First-principles data

At the vdW-DF2 level, the (100) surface of HfCu4Zn4 (I4/mmm) (4.2 Å film) (remark: doubtful: it includes the strain energy of another functional's geometry) shows a surface formation energy of 0.80 J m⁻².

At the DFT (PBEsol) level, the (1 0 0) face of InNp2Pt2 (P4/mbm) (11.4 Å thick film) shows a surface formation energy of 1.65 J m⁻².

According to r2SCAN meta-GGA, the (001) surface of Mg8Ga (I4/mmm) (6.6 Å film) has a surface formation energy of 0.80 J m⁻².

At the SevenNet-l3i5 (machine-learned potential) level, the (100) surface of Pb3O4 (Pbam) (13.6 Å film) shows a surface formation energy of 0.23 J m⁻².

At the r2SCAN meta-GGA level, the (0 1 0) face of F8Ga2Ti (C2/m) (6.9 Å thick film) shows a surface formation energy of 0.27 J m⁻².

According to PET-MAD-S 1.6 (machine-learned potential), the (11-20) face of AgAu2Mg4Rh (R-3m) (4.5 Å thick film) has a surface formation energy of 1.05 J m⁻².

According to HSE06 hybrid DFT, the (1 1 0) face of PtRh4Ti5 (P4/mmm) (8.2 Å thick film) (remark: doubtful: it includes the strain energy of another functional's geometry) has a surface formation energy of 2.05 J m⁻².

At the PET-OMat-S (machine-learned potential) level, the (10-10) surface of Sc3CuZn3Si2 (P-62m) (11.1 Å film) shows a surface formation energy of 1.53 J m⁻².

According to DFT (PBEsol), the (11-20) surface of HgSnS (P3m1) (3.9 Å film) (remark: doubtful: the reference from which the result counts may be unsound) has a surface formation energy of 0.27 J m⁻².

At the r2SCAN meta-GGA level, the (11-20) face of Ca2SnTe3 (P-3m1) (11.1 Å thick film) shows a surface formation energy of 0.56 J m⁻².

At the r2SCAN+SOC level, the (0 1 0) face of C4HfMoNb2 (C2/m) (6.3 Å thick film) (remark: doubtful: it includes the strain energy of another functional's geometry) shows a surface formation energy of 3.05 J m⁻².

According to r2SCAN+SOC, the (1 1 0) face of Br5In2K3 (I4/mmm) (13.0 Å thick film) (remark: doubtful: it includes the strain energy of another functional's geometry) has a surface formation energy of 0.09 J m⁻².

At the HSE12 level, the (110) surface of NbW2Mo (F-43m) (6.7 Å film) (remark: doubtful: it includes the strain energy of another functional's geometry) shows a surface formation energy of 3.63 J m⁻².

According to r2SCAN meta-GGA, the (1 1 0) face of Cl2KRb (Fm-3m) (10.8 Å thick film) has a surface formation energy of 0.22 J m⁻².

According to WC, the (11-20) face of GaLaPd2 (R-3m) (8.8 Å thick film) (remark: doubtful: it includes the strain energy of another functional's geometry) has a surface formation energy of 1.24 J m⁻².

At the DFT (PBEsol) level, the (0 1 0) face of sigma-Ni2O7P2 (14.7 Å thick film) (remark: not the ground state) shows a surface formation energy of 0.63 J m⁻².

At the vdW-DF3-opt2 level, the (1 0 0) face of MgRh2Ta (I4/mmm) (8.4 Å thick film) (remark: doubtful: it includes the strain energy of another functional's geometry) shows a surface formation energy of 2.13 J m⁻².

At the SevenNet-0 (machine-learned potential) level, the (1 0 0) face of O2V (I4/m) (5.0 Å thick film) shows a surface formation energy of 0.46 J m⁻².

According to r2SCAN meta-GGA, the (1 1 0) face of NbSnTa (I4mm) (12.4 Å thick film) has a surface formation energy of 1.69 J m⁻².

At the r2SCAN meta-GGA level, the (10-11) face of AlB2-type B2Cr (P6/mmm) (7.7 Å thick film) (remark: doubtful: it includes the strain energy of another functional's geometry) shows a surface formation energy of 1.90 J m⁻².

At the mBEEF level, the (11-20) face of SeTeTlY (P-6m2) (8.4 Å thick film) (remark: doubtful: it includes the strain energy of another functional's geometry) shows a surface formation energy of 0.41 J m⁻².

According to r2SCAN+D3(BJ), the (0 0 1) face of tetragonal CsO2 (I4/mmm) (17.9 Å thick film) (remark: doubtful: it includes the strain energy of another functional's geometry) has a surface formation energy of 0.19 J m⁻².

At the DFT (PBEsol) level, the (1 1 0) face of L21 Au2GdIn (4.9 Å thick film) shows a surface formation energy of 1.02 J m⁻².

According to DFT (PBEsol), the (1 0 0) face of Nb2Si (I4/mcm) (6.1 Å thick film) has a surface formation energy of 3.22 J m⁻².